First-principles data

Calculations on C21H16O3 in P21 with r2SCAN+rVV10 shifted to the HSE06 gap yield a n∞ of 1.87, an ε_inf of 3.48, an index of refraction at 589 nm of 1.94, a birefringence in the long-wavelength limit of 0.054, a refractive-index anisotropy at 589 nm of 0.076 and an Abbe number Vd of 14.
With r²SCAN, we obtain for Pd2Ga3 intermetallic in P-3m1 an average net Bader charge per Pd atom of -0.73 e and an average net Bader charge per Ga atom of 0.49 e.